| formula | space group | theory | remark | result |
|---|---|---|---|---|
| CdZn₅O₆ | R32, No. 155 | PET-OMat-S (machine-learned potential) | - | highest Gamma-point phonon wavenumber of the calculated cell 554.3 cm-1 |
| BiSb₅WO₁₂ | P1, No. 1 | r2SCAN meta-GGA | - | highest Gamma-point phonon wavenumber of the calculated cell 870.3 cm-1; mixing enthalpy with respect to R3̄ Bi₆WO₁₂ and R3̄ Sb₆WO₁₂ -0.927 meV/atom |
| PbSr₂SiCl₂ | C2/c, No. 15 | r2SCAN meta-GGA | - | highest Gamma-point phonon wavenumber of the calculated cell 323.7 cm-1 |
| SnZrHfSe₆ | R3, No. 146 | r²SCAN+D3(BJ) | - | highest Gamma-point phonon wavenumber of the calculated cell 241.2 cm-1; mixing enthalpy with respect to R3̄ HfSn₂Se₆ and R3̄ HfZr₂Se₆ 24.31 meV/atom |
| Cu₄SrBaO₆ | C2/m, No. 12 | r2SCAN meta-GGA | doubtful: differences from other cells or methods may come from unequal k-meshes, smearings or other settings | highest Gamma-point phonon wavenumber of the calculated cell 605.6 cm-1 |
| TaPt | P4/mmm | PET-OMAD-S (machine-learned potential) | - | highest Gamma-point phonon wavenumber of the calculated cell 197.2 cm-1 |
| Cs2H2STe | Pm | HSE06 hybrid DFT | - | highest Gamma-point phonon wavenumber of the calculated cell 2681 cm-1 |
| Sr2TlInBrCl5 | P1 | r2SCAN meta-GGA | - | highest Gamma-point phonon wavenumber of the calculated cell 228.4 cm-1; mixing enthalpy with respect to R3 Sr₂TlInBr₆ and R3 Sr₂TlInCl₆ 0.346 meV/atom |
| KBrF₂ | C2/m, No. 12 | DFT (PBEsol) | - | highest Gamma-point phonon wavenumber of the calculated cell 459.4 cm-1 |
| CaSiP₂ | I4̄2d, No. 122 | PET-OMat-S (machine-learned potential) | - | highest Gamma-point phonon wavenumber of the calculated cell 485.4 cm-1 |
| SnHfO₄ | Pnc2, No. 30 | r2SCAN meta-GGA | - | highest Gamma-point phonon wavenumber of the calculated cell 766.1 cm-1; mixing enthalpy with respect to Pbcn SnO₂ and Pbcn HfO₂ 13.85 meV/atom |
| Cu8SnSi | P4/m | HSE06 hybrid DFT | - | highest Gamma-point phonon wavenumber of the calculated cell 276.2 cm-1; mixing enthalpy with respect to I4/m Cu₄Si and I4/m Cu₄Sn 3.827 meV/atom |
| As2Se2IBr | Pm | DFT-LDA | - | highest Gamma-point phonon wavenumber of the calculated cell 257.1 cm-1 |
| Ga₂AsN | P4̄m2, No. 115 | DFT (PBEsol) | - | highest Gamma-point phonon wavenumber of the calculated cell 456.4 cm-1; mixing enthalpy with respect to F4̄3m GaAs and F4̄3m GaN 321.5 meV/atom |
| CoFeB | Ima2, No. 46 | HSE06 hybrid DFT | doubtful | highest Gamma-point phonon wavenumber of the calculated cell 577.0 cm-1; mixing enthalpy with respect to I4/mcm Fe₂B and I4/mcm Co₂B -56.64 meV/atom |
| Hg₃STe₂ | C2, No. 5 | r2SCAN meta-GGA | - | highest Gamma-point phonon wavenumber of the calculated cell 320.6 cm-1 |
| SnBa₄SiO₈ | Pm, No. 6 | HSE06 hybrid DFT | - | highest Gamma-point phonon wavenumber of the calculated cell 881.6 cm-1 |
| LiCuIn2Te4 | I-4 | HSE06 hybrid DFT | - | highest Gamma-point phonon wavenumber of the calculated cell 332.7 cm-1; mixing enthalpy with respect to I4̄2d CuInTe₂ and I4̄2d LiInTe₂ 4.435 meV/atom |
| Ba4Ra2As3I3 | P-1 | HSE06 hybrid DFT | - | highest Gamma-point phonon wavenumber of the calculated cell 134.3 cm-1; mixing enthalpy with respect to R3̄m Ra₂AsI and R3̄m Ba₂AsI 2.487 meV/atom |
| TaTlBa₂O₆ | Fm3̄m, No. 225 | HSE06 hybrid DFT | - | highest Gamma-point phonon wavenumber of the calculated cell 823.4 cm-1 |
| InAuPdHf | Imm2, No. 44 | PET-OMAD-S (machine-learned potential) | - | highest Gamma-point phonon wavenumber of the calculated cell 156.0 cm-1 |
| AlNa₃P₂ | Ibam, No. 72 | r²SCAN+D3(BJ)-ATM | - | highest Gamma-point phonon wavenumber of the calculated cell 415.1 cm-1 |
| ZnHgO2 | C2/c | r2SCAN meta-GGA | - | highest Gamma-point phonon wavenumber of the calculated cell 615.4 cm-1 |
| RbLiSe | P4/nmm | PET-OMat-S (machine-learned potential) | - | highest Gamma-point phonon wavenumber of the calculated cell 339.0 cm-1 |